Calculated properties

C on a Si site at the Si-terminated CoSi₂(111)/N-terminated wurtzite AlN(0001̄) coincidence interface, 1 solute per 1.10 nm², 9:13 surface unit cell match, twist angle 13.9°, AlN strain 0.7% and 0.7%
functional: DFT-PBEsol
remark: the same calculation in r2SCAN missed its lab check; an idealized interface, with no sites tried inside the AlN; may depend strongly on the coverage; the conductor would break within itself first; includes a transfer of charge that parted faces wouldn't have
Rice-Wang change in cleavage work per impurity atom (negative when embrittling), impurity left on the AlN side of the cleaved interface: -3.07 eV

SiH₃SiH₂ adsorbate on Ir(111) predosed with 1.9 hfac per square nanometre, 1.61 nm² cell, hfac: hexafluoroacetylacetonate
functional: rev-vdW-DF2
remark: an adsorbed state may be short-lived; only a state on top of the layer, and a chemisorbed one may have been missed
Si–H bond distance in the adsorbate: 1.49 Å
Si-Si bond length of the adsorbed species: 2.32 Å

CHCHC adsorbed on Ru/Si-terminated CsCl-type RuSi(110) precovered with 14.4 Si per nm², 0.97 nm² cell
functional: rev-vdW-DF2
net atoms-in-molecules (AIM) charge of the adsorbate: -2.62 e
change in work function due to adsorption: -0.19 eV
highest harmonic wavenumber of the adsorbate: 2968 cm-1

α-quartz germanium(IV) oxide [P3₁21], yttrium–fluorine defect pair (Y_Ge–F_O), charge +1, spin 1/2, about C1 symmetry, nucleus: O with 1 Ge at 1.80 Å and 1 Y at 2.63 Å, with the most spin
functional: r2SCAN on HSE06 geometries
¹⁷O nuclear quadrupole coupling e²Qq/h: -13.5 MHz
Voronoi atomic spin population ρ: 0.895 electrons

beta-gallium sesquioxide [C2/m], potassium-on-gallium substitution, charge -2, on the Ga site with 6 O at 1.94 to 2.07 Å, atom: O with 2 Ga at 1.76 Å and 1 K at 2.29 Å, 2.3 Å from the defect
functional: r2SCAN ΔSCF
remark: such values missed their lab check
O 1s binding energy shift with respect to the corresponding site in the pristine bulk: -1.90 eV
ΔEB(O 1s) relative to the perfect-crystal O site average: -1.78 eV
O 1s BE shift due to initial-state effects, relative to the same lattice site in the pristine bulk: -2.06 eV
final-state contribution to the O 1s core-level shift relative to the same site in the perfect crystal: 0.16 eV

gas-phase reaction CoCp2 + SiCl(OSiH3)3 → CoCpCl + Si(OSiH3)3(cyclo[CHCHCHCHCH]), second reactant: a molecular model of a chloride; surface modeled: silica
functional: ωB97M-V//ωB97X-D3(BJ)
remark: not checked against measurements
enthalpy of activation at 298 K relative to the separated reactants on the quartet path: 119.8 kJ/mol

the reaction ZrI* → Zr* + I* on Si-terminated ZrSi2(021) (axes c < a < b)
functional: harmonic transition-state theory on RPBE//rev-vdW-DF2
lg(k_fwd/s⁻¹) at 200 °C: -2.1
lg(k_fwd/s⁻¹) at 300 °C: 0.5
lg(k_fwd/s⁻¹) at 400 °C: 2.2
log10 of the reverse rate coefficient in s⁻¹ per surface site at 300 °C, for unit coverages of the reacting species: 6.5

InP (indium monophosphide) [F4̄3m], ordered alloy with gallium at a site fraction x = 1/8 on the indium sublattice, charge-neutral In₇GaP₈ cell with F4̄3m symmetry, under [111] uniaxial tensile stress, remaining stresses zero
functional: DFT-r2SCAN
lateral strain ε_lat parallel to [11̄0] at 1% axial extension: -0.2 %
lateral strain ε_lat parallel to [11̄0] at 2.5% axial extension: -0.5 %
lateral strain ε_lat parallel to [11̄0] at 5% axial extension: -1.0 %
lateral strain ε_lat parallel to [11̄0] at 7.5% axial extension: -1.4 %
lateral strain ε_lat parallel to [11̄0] at 10% axial extension: -1.6 %
lateral strain ε_lat parallel to [11̄0] at 12.5% axial extension: -1.9 %

amorphous In-Ga-Zn oxide (In:Ga:Zn = 1:2:1), 13 O atoms (those within 4 Å of the defect) at an O vacancy holding one H (charge +1; as H on metal; the missing O was bonded to 1 In, 1 Ga and 1 Zn; nearest metals Zn at 2.0 Å, Ga at 2.0 Å, In at 2.9 Å, Ga at 3.1 Å and Ga at 3.2 Å)
functional: DFT-r2SCAN
remark: not checked against measurements; a learned potential made the glass; without the cell's charged background, about 0.2 eV higher per unit of positive charge
mean initial-state O 1s core-level shift (CLS) in binding energy vs. the same atoms without the defect: 0.16 eV

clean (100) surface of germanium with p(2×2) ordering of buckled dimers, W atom (in F4W; bonded to 4 F, and to 3 Ge of the surface) of the adsorbed product of the step WF5* → WF4* + F* (earlier: WF6 dissociates at its bond to F), adsorption density 0.78 nm⁻²
functional: r2SCAN ΔSCF on r2SCAN+rVV10 geometries
remark: not checked against measurements; the product may have lower forms; less sure, as electrons probably drifted into a level that the hole pulls down; less sure for a transition metal in a compound
W 4f7/2 binding energy shift relative to W bonded to 6 F in gas-phase WF₆: -6.86 eV
core-hole screening part of the W 4f7/2 CLS relative to W coordinated to 6 F in an isolated WF₆ molecule: -3.71 eV

amorphous gallium-zinc oxide (5:1 Ga:Zn), O atom (bonded to 2 Ga and 1 Zn; 3.88 Å from the defect) at interstitial H (charge -1; as H on metal; nearest metals Ga at 1.7 Å, Ga at 1.8 Å, Ga at 2.8 Å, Ga at 3.0 Å and Ga at 3.6 Å)
functional: LAK on r2SCAN geometries
remark: such values missed their lab check; a learned potential made the glass; usually not the lowest form at this charge; includes a lasting rearrangement of the glass
C_Q (e²qQ/h) of ¹⁷O: 5.04 MHz

monoclinic ZrO2 [P21/c], Ru on Zr's site, charge -3, spin 1/2, about C1 symmetry, nucleus: Zr with 7 O at 2.12 to 2.30 Å and 1 Ru at 2.68 Å, 2.68 Å from the atom with the most spin
functional: r2SCAN on HSE06 geometries
remark: hardly checked against measurements for such a metal; this charge is never the stable one; the isotropic part lacks core polarization; in a test radical the isotropic part was over 25% off the all-electron value
b(⁹¹Zr) (axial hf coupling, A∥ = a + 2b): 0.95 MHz

bilayer of BiTeCl (Te-Bi-Cl from the bottom) in AbC AcB stacking, stacking notation starts at the bottom, capitals mark anions
functional: HSE06-D3(BJ) on r2SCAN+rVV10 geometries
remark: not checked against measurements
potential step ΔV (upper minus lower vacuum): -2072.3 mV

bare Al(111), ordered monolayer of the phosphonic acid C6H7O3P (R-PO(OH)2 → RPO3H* + ½ H2, R = phenyl), 3.63 molecules per nm², 1 per cell
functional: BEEF-vdW on rev-vdW-DF2 geometries
remark: not checked against measurements
WF of the uncoated surface: 4.29 eV

baddeleyite-type hafnium(IV) oxide, copper–nitrogen defect pair (Cuᵢ–N_O), charge -1, spin 1/2, on the O site with 4 Hf at a mean 2.20 Å, about C1 symmetry, nucleus: Cu with 3 O at 1.97 to 2.24 Å, 1 N at 2.11 Å and 6 Hf at 2.63 to 2.82 Å, part of the defect and with the most spin
functional: DFT-HSE06
remark: not checked against measurements; this charge is never the stable one
⁶³Cu quadrupole coupling constant CQ: -12.0 MHz
electric field gradient asymmetry parameter: 0.83

clean GaN(101̄0) slab, surface Ga atom (bonded to 3 N, and to F of the adsorbate; 0.1 Å below the adsorbate-free surface's top heavy atom; Ga-N 1.83 to 1.93 Å, Ga-adsorbate F 1.98 Å) beside intact adsorbed WF6, adsorption density 1.01 nm⁻²
functional: HSE06 ΔSCF on r2SCAN+rVV10 geometries
remark: its lab check passed, but had no case like this; partly dissociated, with a bond stretched by over 18%; its calibration, in a metal, may not carry over
binding energy Eb of the gallium 2p3/2 level with respect to the vacuum level of the surface without adsorbates (calibrated to one measured line): 1122.09 eV

aqueous Si-O bond cleavage of SiF₃-OAl(OH)₃⁻ (Al silicate cluster model) by HF, 1 M etchant, 3 more waters treated explicitly, associative channel
functional: r2SCAN-D4/SMD//B3LYP-D4
remark: this method missed its lab check; in ωB97M-V/SMD it lies below a neighboring minimum, so is no barrier from that side; includes the metal's uptake of water; the metal may hold too few waters; forms with a further bridge, which can be much lower, were left out
ΔG_TS4 relative to the sum of the isolated reactants (H transfer, T = 25 °C): -17.5 kJ/mol

one Ar atom on free-standing graphene with a divacancy rebuilt as three pentagons and three heptagons
functional: transition-state theory on HSE06-D3(BJ) on r2SCAN+rVV10 geometries
remark: not checked against measurements; bonds of the sheet break open; the path crosses beside the opening; rough, by a factor of ten or more; no tunnelling
base-10 logarithm of the membrane-crossing rate per opening in s⁻¹ from the gas phase at 1 bar and 25 °C: -350.1
base-10 logarithm of the membrane-crossing rate per opening in s⁻¹ from the gas phase at 1 bar and 400 °C: -152.1

interstitial O in amorphous In-Ga-Zn oxide (In:Ga:Zn = 2:1:1), at a site where it rests at charge 0 as a peroxide ion, with O bonded to Ga at 2.05 Å, In at 2.49 Å, In at 2.60 Å, and O bonded to In at 2.15 Å, In at 2.21 Å, Fermi level at the conduction band minimum, against ½O2
functional: DD-PBE0
remark: a learned potential made the glass; not checked against measurements, and a related check on crystals missed; a single hole may be bound too weakly; one site in one model; a lower form of another sort isn't counted
formation energy of the defect in the -1 charge state: 0.43 eV

a shorted capacitor of wurtzite Al0.86Sc0.14N (0001) between Ti(0001) electrodes, 8 cation planes thick, ordered alloy with zigzag chains of the rarer cation, hcp Ti strained to fit the film, single domain, planes counted from the interface that the polarization points away from
functional: r2SCAN+rVV10
remark: not checked against measurements; an interface reacted
N(EF) in cation plane 1: 0.041 per eV per cation
N(EF) in cation plane 2: 0.0030 per eV per cation
N(EF) in cation plane 3: 0.00044 per eV per cation
N(EF) in cation plane 4: 4.8e-05 per eV per cation
N(EF) in cation plane 5: 6e-05 per eV per cation
N(EF) in cation plane 6: 0.00064 per eV per cation

unimolecular decomposition of TaCl₄(OSiH₃)(g) to TaCl₃(OSiH₃)(g) and Cl(g)
functional: CCSD(T)//ωB97X-D3(BJ)
remark: not checked against measurements
BDE at 0 K: 3.85 eV

ZrSiO4 [I41/amd], interstitial Ru, with the pure elements as reservoirs
functional: DFT-HSE06
remark: a lower state may be missing; a hybrid suits this metal reservoir poorly; not checked against measurements
E_form (EF at midgap): 4.23 eV
energetically most favorable charge state, Fermi level halfway between VBM and CBM: 2 e
E_form at the VBM (q = +4): -4.52 eV
E_form at the VBM (q = +3): -4.04 eV
E_form at the VBM (q = +2): -2.23 eV
E_form at the VBM (q = +1): 1.80 eV

amorphous In-Ga-Zn oxide (In:Ga:Zn = 2:1:3), O atom (bonded to 3 Zn; 3.60 Å from the defect) at an O vacancy (charge +2; the missing O was bonded to 2 In and 1 Zn; nearest metals Zn at 2.3 Å, In at 2.3 Å, In at 2.8 Å, In at 3.1 Å and In at 3.2 Å)
functional: DFT-r2SCAN
remark: such values missed their lab check; a learned potential made the glass
C_Q (e²qQ/h) of ¹⁷O: 4.78 MHz
quadrupolar asymmetry parameter ηQ: 0.56

β-Si3N4(0001) with 6.0 NH2 and 6.0 NH per nm², surface N atom (bonded to 2 H and Si, and to Ti of the adsorbate; donating an H bond to Cl, donating an H bond to N; level with the adsorbate-free surface's top heavy atom) beside the adsorbed product of the step Hf-N-H* + TiCl4 → Hf-N-TiCl3* + HCl (earlier: HfCl4 binds at N-H and loses Cl as HCl, then NH3 replaces the grafted group's Cl with NH2, releasing HCl (three times)), coverage 0.67 per nm²
functional: r2SCAN ΔSCF on r2SCAN+rVV10 geometries
remark: its lab check passed, but had no case like this; the product may have lower forms
binding energy Eb of the nitrogen 1s level with respect to the vacuum level of the surface without adsorbates (calibrated to one measured line): 401.68 eV
nitrogen 1s core-electron binding energy shift (ΔCEBE) from the same level in the substrate: 1.26 eV
ΔBE_initial(N 1s) vs. substrate peak: 0.86 eV
N 1s core-level shift from the substrate line (final-state part only): 0.40 eV